Calculated properties

| Formula | Space group | Case | Functional | Result |
|---|---|---|---|---|
| MnGa | - | (110)-cut slab, about 9 Å thick ({100} on the underlying cubic axes) | PBEsol | magnetic moment 1.2 Bohr magnetons per atom |
| In<sub>2</sub>GaPAs<sub>2</sub> | P1, #1 | - | PBEsol+D3 | calculated gap between the highest occupied and lowest unoccupied levels 0.000 eV |